Relaxed structures from a DFT study of the reaction O-H* + TiCp(NMe2)3 → O-Ti(NMe2)3* + CpH (first ligand exchange) on hydroxylated anatase TiO2(001), with 4.7 terminal OH per nm²

They can include metastable forms and reference structures, such as a clean host or a free molecule. Learned potentials proposed many of the starting structures, and made any amorphous part.

A slab (C6H29N3O78Ti37), relaxed in r2SCAN+rVV10 with the first 63 atoms held:
153
Lattice="11.3252 0 0 0 11.3252 0 0 0 30" pbc="T T F"
H 8.209 0.358 6
H 1.219 0.565 6.51
H 5.074 3.08 6.616
O 7.602 0.597 6.709
H 11.316 2.146 6.725
O 0.296 0.587 6.818
O 3.492 0.589 6.821
H 3.692 1.567 6.768
H 7.426 2.144 6.76
O 11.254 3.138 6.787
O 4.137 3.077 6.883
O 7.269 3.125 6.881
O 0.017 5.879 7.621
O 3.733 5.895 7.627
O 7.56 5.909 7.598
O 11.28 9.149 7.622
O 3.805 9.166 7.598
O 7.571 9.197 7.658
Ti 11.31 4.165 8.206
Ti 3.755 10.856 8.22
Ti 7.536 10.867 8.233
Ti 3.772 4.221 8.28
Ti 7.527 4.213 8.252
Ti 11.322 10.812 8.269
Ti -0.001 7.499 8.414
Ti 3.772 7.538 8.405
Ti 7.549 7.511 8.417
O 5.666 11.151 8.643
O 1.909 3.917 8.657
O 9.411 4.004 8.693
O 9.453 11.131 8.65
O 5.644 4.198 8.778
O 5.663 7.532 8.775
O 9.434 7.519 8.785
O 1.884 7.566 8.78
O 1.871 10.9 8.752
O 3.765 3.738 10.233
O 7.541 3.722 10.218
O 11.323 3.737 10.187
O 7.551 11.246 10.197
O 11.315 11.25 10.237
O 3.781 11.277 10.204
O 3.774 7.502 10.328
O 7.546 7.479 10.333
O 11.324 7.494 10.337
Ti 1.874 3.714 10.639
Ti 9.431 3.734 10.633
Ti 5.655 11.305 10.639
Ti 9.438 11.298 10.65
Ti 5.659 3.75 10.664
Ti 1.887 7.501 10.727
Ti 5.658 7.518 10.728
Ti 9.437 7.509 10.728
Ti 1.89 11.271 10.658
O 1.876 1.839 11.058
O 5.665 1.846 11.059
O 9.434 1.844 11.06
O 1.883 5.615 11.093
O 5.657 5.631 11.125
O 9.435 5.617 11.103
O 1.894 9.389 11.119
O 5.66 9.404 11.093
O 9.427 9.398 11.096
O 5.635 11.284 12.598
O 9.417 11.297 12.634
O 1.849 3.716 12.671
O 5.67 3.722 12.697
O 9.448 3.721 12.678
O 1.903 7.506 12.683
O 5.651 7.519 12.693
O 9.43 7.513 12.685
O 1.911 11.295 12.654
Ti 1.906 9.41 13.042
Ti 5.647 9.409 13.036
Ti 9.427 9.417 13.026
Ti 5.632 1.832 13.068
Ti 1.905 1.861 13.092
Ti 9.407 1.87 13.082
Ti 1.886 5.608 13.117
Ti 5.663 5.598 13.136
Ti 9.444 5.608 13.12
O 0.001 9.403 13.409
O 7.539 9.405 13.427
O 7.545 1.812 13.495
O 11.309 1.753 13.529
O 3.754 1.868 13.52
O 0.001 5.607 13.53
O 3.777 9.41 13.454
O 3.774 5.584 13.564
O 7.555 5.604 13.566
O 5.672 1.356 14.946
O 1.877 5.965 15.038
O 1.88 9.436 14.988
O 5.663 9.463 14.996
O 9.438 9.451 14.966
O 1.861 1.716 15.121
O 9.401 1.765 15.097
O 5.666 5.898 15.077
O 9.458 5.914 15.055
Ti 7.544 9.412 15.348
Ti 11.323 9.438 15.318
Ti 0.015 1.442 15.444
Ti 3.774 9.419 15.399
Ti 3.806 1.387 15.532
Ti 7.523 1.381 15.454
Ti 0.003 6.135 15.518
Ti 3.774 6.084 15.535
Ti 7.561 6.085 15.537
O 7.567 7.795 16.149
O 11.312 7.837 16.14
O 7.617 11.062 16.149
O 11.317 11.118 16.097
O 3.768 7.782 16.188
O 3.714 11.012 16.246
O 4.089 2.488 16.801
O 7.098 2.521 16.851
H 10.214 2.888 16.899
H 3.926 3.996 16.865
O 3.703 4.983 16.92
H 6.132 2.538 17.017
O 11.126 2.566 16.981
H 7.452 4.059 16.971
O 7.619 5.041 16.962
O 0.073 5.162 16.99
H 2.561 2.656 17.821
H 1.774 6.695 18.016
H 0.997 0.9 18.286
Ti 0.399 4.07 18.428
N 2.065 2.679 18.727
H 2.602 0.647 18.991
C 1.706 1.274 19.02
H 8.605 2.302 19.024
C 1.805 6.616 19.099
H 10.21 1.571 19.156
N 10.171 3.663 19.427
H 3.446 4.122 19.395
H 8.347 4.717 19.415
H 2.86 6.592 19.405
H 1.355 7.523 19.527
C 9.564 2.35 19.558
N 1.093 5.439 19.56
H 3.948 2.436 19.661
C 3.103 3.131 19.68
H 9.766 5.687 19.817
C 9.305 4.709 19.947
H 1.261 1.215 20.014
H 9.37 2.124 20.615
H 2.684 3.162 20.685
H 9.107 4.55 21.016
C 1.038 5.401 21.006
H 0.501 4.518 21.354
H 2.047 5.39 21.443
H 0.529 6.293 21.399

A slab (C6H29N3O78Ti37), relaxed in r2SCAN+rVV10 with the first 63 atoms held:
153
Lattice="11.3252 0 0 0 11.3252 0 0 0 30" pbc="T T F"
H 8.209 0.358 6
H 1.219 0.565 6.51
H 5.074 3.08 6.616
O 7.602 0.597 6.709
H 11.316 2.146 6.725
O 0.296 0.587 6.818
O 3.492 0.589 6.821
H 3.692 1.567 6.768
H 7.426 2.144 6.76
O 11.254 3.138 6.788
O 4.137 3.077 6.883
O 7.269 3.125 6.881
O 0.017 5.879 7.621
O 3.733 5.895 7.627
O 7.56 5.909 7.598
O 11.28 9.149 7.622
O 3.805 9.166 7.598
O 7.571 9.197 7.658
Ti 11.31 4.165 8.206
Ti 3.755 10.856 8.22
Ti 7.536 10.867 8.233
Ti 3.772 4.221 8.28
Ti 7.527 4.213 8.252
Ti 11.322 10.812 8.269
Ti -0.001 7.499 8.414
Ti 3.772 7.538 8.405
Ti 7.549 7.511 8.417
O 9.453 11.131 8.65
O 5.666 11.151 8.643
O 1.91 3.917 8.657
O 9.411 4.004 8.693
O 5.644 4.198 8.778
O 5.663 7.532 8.775
O 9.434 7.519 8.785
O 1.884 7.566 8.78
O 1.871 10.9 8.752
O 3.765 3.738 10.233
O 7.541 3.722 10.218
O 11.323 3.737 10.187
O 7.551 11.246 10.197
O 11.315 11.25 10.237
O 3.781 11.277 10.204
O 3.774 7.502 10.328
O 7.546 7.479 10.333
O 11.324 7.494 10.337
Ti 1.874 3.714 10.639
Ti 9.431 3.734 10.633
Ti 5.655 11.305 10.639
Ti 9.438 11.298 10.65
Ti 5.659 3.75 10.664
Ti 1.887 7.501 10.727
Ti 5.658 7.518 10.728
Ti 9.437 7.51 10.728
Ti 1.89 11.271 10.658
O 1.876 1.839 11.058
O 5.665 1.846 11.06
O 9.434 1.844 11.06
O 1.883 5.615 11.093
O 5.657 5.632 11.125
O 9.435 5.617 11.103
O 1.894 9.389 11.119
O 5.66 9.404 11.093
O 9.427 9.398 11.096
O 5.655 11.301 12.628
O 9.438 11.279 12.601
O 1.885 3.727 12.672
O 5.657 3.73 12.691
O 9.428 3.722 12.685
O 1.876 7.513 12.666
O 5.672 7.521 12.697
O 9.422 7.503 12.698
O 1.89 11.295 12.658
Ti 1.882 9.416 13.039
Ti 5.664 9.42 13.032
Ti 9.43 9.402 13.032
Ti 5.657 1.849 13.108
Ti 9.438 1.831 13.068
Ti 1.895 1.864 13.105
Ti 1.878 5.615 13.091
Ti 5.669 5.6 13.124
Ti 9.417 5.58 13.133
O 3.773 9.421 13.424
O 7.549 9.441 13.434
O 11.318 9.406 13.434
O 0.007 1.832 13.508
O 7.553 1.843 13.512
O 3.773 5.621 13.525
O 3.769 1.838 13.561
O 7.538 5.612 13.588
O 11.308 5.6 13.552
O 9.452 1.355 14.943
O 1.888 6.069 14.974
O 1.884 9.387 14.987
O 5.662 9.442 14.979
O 9.432 9.431 14.988
O 5.687 1.608 15.053
O 1.858 1.705 15.096
O 5.625 5.825 15.113
O 9.435 5.79 15.127
Ti 3.772 9.44 15.34
Ti 7.548 9.425 15.361
Ti 11.321 9.395 15.356
Ti 3.783 1.448 15.549
Ti 7.573 1.39 15.468
Ti 11.317 1.377 15.461
Ti 0.01 6.073 15.507
Ti 3.757 6.117 15.472
Ti 7.537 6.059 15.592
O 3.803 7.792 16.117
O 7.535 7.772 16.148
O 0.046 11.04 16.144
O 3.753 11.07 16.143
O 11.286 7.764 16.157
O 7.531 11.043 16.182
O 10.888 2.548 16.823
O 7.898 2.565 16.767
H 7.674 3.532 16.888
H 0.089 4.017 16.925
O 0.357 4.982 16.884
O 3.371 5.017 16.904
O 3.856 2.484 16.972
H 9.924 2.592 16.99
H 3.752 3.474 17.016
H 2.409 4.98 17.083
O 7.433 5.084 17.072
H 5.894 7.629 18.29
H 10.191 7.027 18.385
H 4.189 7.192 18.441
H 9.834 5.319 18.644
H 5.828 3.032 18.858
Ti 7.218 5.358 18.996
C 5.136 7.252 18.987
H 7.074 1.808 19.085
C 9.812 6.305 19.119
H 8.664 8.733 19.416
N 5.514 5.957 19.52
C 6.596 2.676 19.554
N 8.47 6.641 19.555
H 3.567 5.196 19.746
N 7.567 3.717 19.847
H 5.02 7.995 19.79
H 10.514 6.274 19.964
C 8.37 7.955 20.136
H 9.201 2.442 20.22
C 4.479 5.368 20.334
H 6.086 2.344 20.468
H 7.349 8.152 20.461
C 8.646 3.265 20.691
H 4.81 4.416 20.748
H 9.34 4.081 20.891
H 9.031 8.05 21.008
H 4.215 6.031 21.17
H 8.265 2.897 21.654

A slab (C6H29N3O78Ti37), relaxed in r2SCAN+rVV10 with the first 63 atoms held:
153
Lattice="11.3252 0 0 0 11.3252 0 0 0 30" pbc="T T F"
H 8.209 0.358 6
H 1.219 0.565 6.51
H 5.074 3.08 6.616
O 7.602 0.597 6.709
H 11.316 2.146 6.725
O 0.296 0.587 6.818
O 3.492 0.589 6.821
H 3.692 1.567 6.768
H 7.426 2.144 6.76
O 11.254 3.138 6.787
O 4.137 3.077 6.883
O 7.269 3.125 6.881
O 0.017 5.879 7.621
O 3.733 5.895 7.627
O 7.56 5.909 7.598
O 11.28 9.149 7.622
O 3.805 9.166 7.598
O 7.571 9.197 7.658
Ti 11.31 4.165 8.206
Ti 3.755 10.856 8.22
Ti 7.536 10.867 8.233
Ti 3.772 4.221 8.28
Ti 7.527 4.213 8.252
Ti 11.322 10.812 8.269
Ti -0.001 7.499 8.414
Ti 3.772 7.538 8.405
Ti 7.549 7.511 8.417
O 5.666 11.151 8.643
O 1.909 3.917 8.657
O 9.411 4.004 8.693
O 9.453 11.131 8.65
O 5.644 4.198 8.778
O 5.663 7.532 8.775
O 9.434 7.519 8.785
O 1.884 7.566 8.78
O 1.871 10.9 8.752
O 3.765 3.738 10.233
O 7.541 3.722 10.218
O 11.323 3.737 10.187
O 7.551 11.246 10.197
O 11.315 11.25 10.237
O 3.781 11.277 10.204
O 3.774 7.502 10.328
O 7.546 7.479 10.333
O 11.324 7.494 10.337
Ti 1.874 3.714 10.639
Ti 9.431 3.734 10.633
Ti 5.655 11.305 10.639
Ti 9.438 11.298 10.65
Ti 5.659 3.75 10.664
Ti 1.887 7.501 10.727
Ti 5.658 7.518 10.728
Ti 9.437 7.509 10.728
Ti 1.89 11.271 10.658
O 1.876 1.839 11.058
O 5.665 1.846 11.059
O 9.434 1.844 11.06
O 1.883 5.615 11.093
O 5.657 5.631 11.125
O 9.435 5.617 11.103
O 1.894 9.389 11.119
O 5.66 9.404 11.093
O 9.427 9.398 11.096
O 1.902 11.272 12.612
O 5.654 11.306 12.64
O 9.435 11.294 12.638
O 1.852 3.718 12.674
O 5.697 3.734 12.696
O 9.418 3.725 12.678
O 1.898 7.495 12.698
O 5.61 7.536 12.662
O 9.448 7.505 12.692
Ti 1.903 9.394 13.047
Ti 5.632 9.429 13.033
Ti 9.442 9.413 13.028
Ti 1.911 1.82 13.07
Ti 5.645 1.868 13.118
Ti 9.453 1.859 13.097
Ti 1.875 5.578 13.128
Ti 5.624 5.628 13.095
Ti 9.438 5.592 13.113
O 0.004 9.408 13.426
O 7.54 9.386 13.413
O 11.321 1.831 13.502
O 3.783 1.889 13.515
O 3.757 5.576 13.55
O 7.538 5.654 13.516
O 3.77 9.444 13.463
O 7.566 1.793 13.558
O 11.305 5.619 13.577
O 1.874 1.302 14.927
O 5.652 6.115 14.972
O 1.88 9.408 15.004
O 5.667 9.39 14.99
O 9.429 9.424 14.968
O 5.682 1.687 15.095
O 9.47 1.689 15.096
O 1.885 5.819 15.094
O 9.382 5.763 15.104
Ti 0.003 9.379 15.344
Ti 7.541 9.389 15.314
Ti 7.522 6.089 15.442
Ti 3.771 9.419 15.417
Ti 0.036 1.356 15.453
Ti 3.744 1.401 15.537
Ti 7.555 1.422 15.49
Ti 3.772 6.086 15.527
Ti 11.309 6.03 15.56
O 11.277 7.741 16.133
O 7.598 7.757 16.122
O 11.276 11.02 16.141
O 7.553 11.079 16.077
O 3.743 7.768 16.199
O 3.823 11.002 16.253
O 3.392 2.54 16.736
O 0.482 2.492 16.832
O 7.06 4.863 16.783
H 7.438 3.476 16.936
H 3.8 3.965 16.852
O 4.108 4.945 16.853
H 6.088 4.864 16.934
H 1.458 2.542 16.961
H 0.085 4.024 17.009
O 11.284 5.013 17.003
O 7.632 2.465 17.07
H 9.338 10.463 17.881
H 10.014 0.722 18.255
H 5.48 1.079 18.594
C 9.49 11.187 18.69
H 4.412 2.443 18.9
H 9.789 5.03 18.886
Ti 7.896 2.087 19.024
H 7.217 9.767 18.984
H 8.059 4.747 19.103
N 8.23 0.261 19.281
C 5.162 1.794 19.364
H 10.163 10.74 19.434
C 9.046 4.566 19.543
H 0.069 3.25 19.576
N 9.296 3.139 19.691
C 7.463 10.476 19.788
N 6.292 2.558 19.868
H 4.681 1.218 20.166
C 10.605 2.85 20.227
H 6.535 10.825 20.239
H 10.751 1.775 20.327
H 5.223 4.297 20.379
H 9.073 5.07 20.519
H 8.03 9.925 20.549
C 5.914 3.569 20.825
H 10.727 3.306 21.219
H 6.794 4.097 21.188
H 5.406 3.118 21.688
